According to PBEsol + Landauer transport, the Σ19 (331)[1-10] symmetric tilt grain boundary in CsCl-type NiAl (remark: the same calculation in r2SCAN missed its lab check on pure metals' clean boundaries; a lower structure may exist) has a specific resistance of 0.859 fΩ m², a mean electron reflection probability of 47.5 % and a Landauer conductance per area of 0.5526 ×10¹⁵ S/m².
At the LAK + Landauer transport level, a pair of C40-NbSi₂(0001) leads joined through 6.7 × 10¹⁴ atoms cm⁻² of chlorine (bottom-to-top order, close-packed directions parallel) (remark: the same calculation in r2SCAN missed its lab check on sharp joins of pure metals; an idealized interface) shows a specific resistance of 10.7 fΩ m², a mean electron reflection probability of 78.5 % and a Landauer conductance per area of 0.07305 ×10¹⁵ S/m².
According to r2SCAN + Landauer transport, the Al-terminated θ-CuAl2(110) / 11.5 F atoms per nm² / Al2-terminated θ-CuAl2(110) junction (listed from the bottom up, close-packed rows parallel) (remark: this method missed its lab check on sharp joins of pure metals; an idealized interface; may not be converged; a lower structure may exist) has a specific resistance of 10.1 fΩ m², a mean electron reflection probability of 90.0 % and a Landauer conductance per area of 0.08942 ×10¹⁵ S/m².
At the LAK + Landauer transport level, the asymmetric 40.5° grain boundary (5 -14 3)/(-5 -13 6) (Σ23) in bcc Nb (remark: the same calculation in r2SCAN missed its lab check; may depend on the cell's size; a form of nearly equal energy has another resistance) shows a specific resistance of 0.818 fΩ m², a mean electron reflection probability (incident from the (5 -14 3) grain) of 60.7 %, a mean electron reflection probability (incident from the (-5 -13 6) grain) of 60.3 % and a Landauer conductance per area of 0.7395 ×10¹⁵ S/m².
According to PBEsol + Landauer transport, the Σ49 (9-14)[11-2] symmetric tilt grain boundary in bcc Ta (remark: the same calculation in r2SCAN missed its lab check; may include another fault beside the boundary; may depend on the cell's size) has a specific resistance of 1.43 fΩ m², a mean electron reflection probability of 71.9 % and a Landauer conductance per area of 0.5035 ×10¹⁵ S/m².
According to LAK + Landauer transport, the Σ51 (117)[1-10] symmetric tilt grain boundary in fcc Au (remark: the same calculation in r2SCAN missed its lab check) has a specific resistance of 0.154 fΩ m², a mean electron reflection probability of 11.9 % and a Landauer conductance per area of 0.7725 ×10¹⁵ S/m².
At the r2SCAN + Landauer transport level, the Σ25 (710)[001] symmetric tilt grain boundary in fcc Rh (remark: this method missed its lab check) shows a specific resistance of 0.262 fΩ m², a mean electron reflection probability of 38.4 % and a Landauer conductance per area of 1.467 ×10¹⁵ S/m².
According to r2SCAN + Landauer transport, the Si-terminated fluorite NiSi2(111) / 7 atomic planes of Ti-terminated rock-salt TiN(111) / Si-terminated fluorite NiSi2(111) junction (layers named in order from the bottom, domain matching 7:12:7 in surface cells, strain within 1.9%, close-packed rows offset in azimuth by 11° then 11° relative to the preceding layer, one lead twinned relative to the other) (remark: this method missed its lab check on sharp joins of pure metals; an idealized interface) has a specific resistance of 7.72 fΩ m², a mean electron reflection probability of 80.8 % and a Landauer conductance per area of 0.1048 ×10¹⁵ S/m².
At the LAK + Landauer transport level, the [11̄00]-tilt symmetric grain boundary on (112̄2) in hcp-Ru (remark: the same calculation in r2SCAN missed its lab check) shows a specific resistance of 0.393 fΩ m², a mean electron reflection probability of 39.8 % and a Landauer conductance per area of 1.013 ×10¹⁵ S/m².
At the PBEsol + Landauer transport level, the a fault with a vector of about [0.58 -0.66 0.5], which began as the Rh-rich antiphase boundary on (2 1 0) with displacement vector 1/2[1 -1 1] in CsCl-type RhAl (remark: the same calculation in r2SCAN missed its lab check on pure metals' clean boundaries; it slid to another displacement vector as it relaxed) shows a specific resistance of 1.33 fΩ m², a mean electron reflection probability of 37.3 % and a Landauer conductance per area of 0.2803 ×10¹⁵ S/m².
At the PBEsol + Landauer transport level, the BCC W(110)/FCC Cu(111) contact with 7 × 10¹⁴ atoms/cm² of interfacial chlorine (layers listed bottom to top, 14:18 commensurate supercell, up to 1.3% strain, close-packed directions misaligned by 6° between successive crystals) (remark: the same calculation in r2SCAN missed its lab check on sharp joins of pure metals; an idealized interface) shows a specific resistance of 2.64 fΩ m², a mean electron reflection probability (incident from the lower W) of 69.0 %, a mean electron reflection probability (incident from the upper Cu) of 75.5 % and a Landauer conductance per area of 0.2737 ×10¹⁵ S/m².
At the PBEsol + Landauer transport level, the Σ7 (321)[-111] symmetric tilt grain boundary in fcc Al (remark: the same calculation in r2SCAN missed its lab check) shows a specific resistance of 0.326 fΩ m², a mean electron reflection probability of 32.5 % and a Landauer conductance per area of 0.9978 ×10¹⁵ S/m².
According to PBEsol + Landauer transport, the hcp Os(0001) / bcc W(110) junction (listed from the bottom up, matched at 15:14 surface cells, strained by up to 1%, each crystal's close-packed rows turned from the last one's by 11°) (remark: the same calculation in r2SCAN missed its lab check; an idealized interface) has a specific resistance of 1.16 fΩ m², a mean electron reflection probability (incident from the lower Os) of 66.2 %, a mean electron reflection probability (incident from the upper W) of 46.2 % and a Landauer conductance per area of 0.4841 ×10¹⁵ S/m².
At the r2SCAN + Landauer transport level, the CsCl-type NiAl(110) / Si-terminated fluorite CoSi2(111) junction (listed from the bottom up, strained by up to 2.8%, each crystal's close-packed rows turned from the last one's by 9°) (remark: this method missed its lab check on sharp joins of pure metals; an idealized interface) shows a specific resistance of 2.65 fΩ m², a mean electron reflection probability (incident from the lower NiAl) of 74.0 %, a mean electron reflection probability (incident from the upper CoSi2) of 68.1 % and a Landauer conductance per area of 0.2682 ×10¹⁵ S/m².
According to PBEsol + Landauer transport, the Σ43 (761)[-111] symmetric tilt grain boundary in fcc Cu (remark: the same calculation in r2SCAN missed its lab check) has a specific resistance of 0.0777 fΩ m², a mean electron reflection probability of 8.33 % and a Landauer conductance per area of 1.072 ×10¹⁵ S/m².
According to r2SCAN + Landauer transport, the fcc Rh(111)/hcp Ru(0001)/fcc Rh(111) junction with 2 atomic layers of Ru (stack read upward, imposed strain up to 0.4%, close-packed rows along a common direction, upper lead aligned with the lower) (remark: this method missed its lab check on sharp joins of pure metals; an idealized interface; it has moments that may be an artifact) has a specific resistance of 0.335 fΩ m², a mean electron reflection probability of 42.6 % and a Landauer conductance per area of 1.269 ×10¹⁵ S/m².
According to LAK + Landauer transport, the C11b MoSi2(110) / about 5 Å of melt-quenched TaN / C11b MoSi2(110) junction (lowest-energy of 3 small samples, layers listed bottom to top, close-packed rows parallel) (remark: the same calculation in r2SCAN missed its lab check on sharp joins of pure metals; a learned potential made the glass; sensitive to the cell, as the crystal has few channels) has a specific resistance of 29.7 fΩ m², a mean electron reflection probability of 75.7 % and a Landauer conductance per area of 0.02551 ×10¹⁵ S/m².
According to LAK + Landauer transport, an hcp-Ru/rock-salt-TaN/hcp-Ru stack with (0001) electrodes and an 15-atomic-layer, Ta-terminated TaN(111) barrier (bottom/middle/top, surface cell ratio 4:3:4, ε_max = 0.3%, in-plane rotation of close-packed rows between adjacent crystals 30° (lower interface), 30° (upper interface)) (remark: the same calculation in r2SCAN missed its lab check on sharp joins of pure metals; an idealized interface; a lower structure may exist) has a specific resistance of 2.26 fΩ m², a mean electron reflection probability of 79.1 % and a Landauer conductance per area of 0.3495 ×10¹⁵ S/m².
According to PBEsol + Landauer transport, the RuAl(110)/C/RuAl(110) sandwich (CsCl-type RuAl, 7.9 C atoms per nm²) (bottom-to-top order, close-packed directions parallel) (remark: the same calculation in r2SCAN missed its lab check on sharp joins of pure metals; an idealized interface; a lower structure may exist) has a specific resistance of 1.63 fΩ m², a mean electron reflection probability of 69.0 % and a Landauer conductance per area of 0.4229 ×10¹⁵ S/m².
According to LAK + Landauer transport, the C54 TiSi2(001) / 7 atomic planes of Ta-terminated rock-salt TaN(111) / C54 TiSi2(001) junction (lowest layer first, 2D unit cells matched 3:7:3, largest strain 0.4%, 18° then 18° between close-packed rows of neighboring crystals, shortest axis a, longest axis c) (remark: the same calculation in r2SCAN missed its lab check on sharp joins of pure metals; an idealized interface; a lower structure may exist) has a specific resistance of 3.99 fΩ m², a mean electron reflection probability of 68.4 % and a Landauer conductance per area of 0.1717 ×10¹⁵ S/m².
According to LAK + Landauer transport, the bcc W(110) / 4 atomic planes of hcp Ti(0001) / fcc Cu(111) junction (bottom/middle/top, surface cell ratio 10:9:12, ε_max = 2.2%, in-plane rotation of close-packed rows between adjacent crystals 0° (lower interface), 29° (upper interface)) (remark: the same calculation in r2SCAN missed its lab check on sharp joins of pure metals; an idealized interface) has a specific resistance of 7.07 fΩ m², a mean electron reflection probability (incident from the lower W) of 83.5 %, a mean electron reflection probability (incident from the upper Cu) of 89.0 % and a Landauer conductance per area of 0.1220 ×10¹⁵ S/m².
At the PBEsol + SOC + Landauer transport level, the Σ3 (112)[1-10] symmetric tilt grain boundary in fcc Ir (remark: the same calculation in r2SCAN missed its lab check) shows a specific resistance of 0.606 fΩ m², a mean electron reflection probability of 53.6 % and a Landauer conductance per area of 0.8841 ×10¹⁵ S/m².
According to r2SCAN + Landauer transport, the Σ19 (532)[-111] symmetric tilt grain boundary in CsCl-type IrAl (remark: this method missed its lab check on pure metals' clean boundaries; may not be converged) has a specific resistance of 6.48 fΩ m², a mean electron reflection probability of 66.8 % and a Landauer conductance per area of 0.1032 ×10¹⁵ S/m².
According to r2SCAN + Landauer transport, the Si-terminated fluorite CoSi2(111) / 7 atomic planes of Ta-terminated rock-salt TaN(111) / Si-terminated fluorite CoSi2(111) junction (listed from the bottom up, matched at 9:13:9 surface cells, strained by up to 0.4%, each crystal's close-packed rows turned from the last one's by 14° then 14°, the two leads aligned) (remark: this method missed its lab check on sharp joins of pure metals; an idealized interface; a lower structure may exist) has a specific resistance of 6.05 fΩ m², a mean electron reflection probability of 83.4 % and a Landauer conductance per area of 0.1377 ×10¹⁵ S/m².
At the LAK + Landauer transport level, the Σ29 (520)[001] symmetric tilt grain boundary in bcc Mo (remark: the same calculation in r2SCAN missed its lab check) shows a specific resistance of 1.09 fΩ m², a mean electron reflection probability of 56.3 % and a Landauer conductance per area of 0.5152 ×10¹⁵ S/m².
At the LDA + Landauer transport level, the junction of two C54 TiSi₂(001) slabs with an interlayer of 28.8 oxygen atoms per nm² (stacking order from bottom to top, parallel close-packed directions, axes chosen so that a < b < c) (remark: the same calculation in r2SCAN missed its lab check on sharp joins of pure metals; an idealized interface; tunneling, so only an order of magnitude; its magnetic state is unsure; a lower structure may exist) shows a specific resistance of 690 fΩ m², a mean electron reflection probability of 99.7 % and a Landauer conductance per area of 0.001446 ×10¹⁵ S/m².
At the r2SCAN + Landauer transport level, the fcc Cu(111) / 4 atomic planes of bcc Ta(110) / hcp Ru(0001) junction (bottom/middle/top, surface cell ratio 25:18:22, ε_max = 1.4%, in-plane rotation of close-packed rows between adjacent crystals 10° (lower interface), 5° (upper interface)) (remark: this method missed its lab check on sharp joins of pure metals; an idealized interface) shows a specific resistance of 1.85 fΩ m², a mean electron reflection probability (incident from the lower Cu) of 65.4 %, a mean electron reflection probability (incident from the upper Ru) of 77.3 % and a Landauer conductance per area of 0.3853 ×10¹⁵ S/m².
At the LAK + Landauer transport level, the fcc Rh(111) / 1 atomic plane of bcc Mo(110) / fcc Rh(111) junction (listed from the bottom up, matched at 6:5:6 surface cells, strained by up to 3%, each crystal's close-packed rows turned from the last one's by 19° then 19°, the two leads twinned) (remark: the same calculation in r2SCAN missed its lab check on sharp joins of pure metals; an idealized interface; a layer is distorted or partly rebuilt) shows a specific resistance of 0.886 fΩ m², a mean electron reflection probability of 66.7 % and a Landauer conductance per area of 0.7532 ×10¹⁵ S/m².
According to PBEsol + Landauer transport, the CsCl-type NiAl(110) / 6 atomic planes of Ta-terminated anti-CdI2-type Ta2N(0001) / CsCl-type NiAl(110) junction (bottom/middle/top, surface cell ratio 8:11:8, ε_max = 3.2%, in-plane rotation of close-packed rows between adjacent crystals 8° (lower interface), 8° (upper interface)) (remark: the same calculation in r2SCAN missed its lab check on sharp joins of pure metals; an idealized interface) has a specific resistance of 2.21 fΩ m², a mean electron reflection probability of 69.6 % and a Landauer conductance per area of 0.3153 ×10¹⁵ S/m².
According to r2SCAN + Landauer transport, the Σ9 (111)/(1̄1̄5) asymmetrical [11̄0] tilt grain boundary in fcc silver (remark: this method missed its lab check) has a specific resistance of 0.119 fΩ m², a mean electron reflection probability of 9.39 % and a Landauer conductance per area of 0.7863 ×10¹⁵ S/m².
At the r2SCAN + Landauer transport level, the bcc W(110) / 7 atomic planes of Ta-terminated rock-salt TaN(111) / bcc W(110) junction (listed from the bottom up, matched at 6:5:6 surface cells, strained by up to 1.3%, each crystal's close-packed rows turned from the last one's by 19° then 19°) (remark: this method missed its lab check on sharp joins of pure metals; an idealized interface) shows a specific resistance of 2.93 fΩ m², a mean electron reflection probability of 70.7 % and a Landauer conductance per area of 0.2412 ×10¹⁵ S/m².
At the PBEsol + Landauer transport level, the fcc Cu(111) / fluorite PtAl2(110) junction (layers listed bottom to top, 14:3 commensurate supercell, up to 2.4% strain, close-packed directions misaligned by 4° between successive crystals) (remark: the same calculation in r2SCAN missed its lab check on sharp joins of pure metals; an idealized interface) shows a specific resistance of 0.440 fΩ m², a mean electron reflection probability (incident from the lower Cu) of 38.9 %, a mean electron reflection probability (incident from the upper PtAl2) of 21.2 % and a Landauer conductance per area of 0.6828 ×10¹⁵ S/m².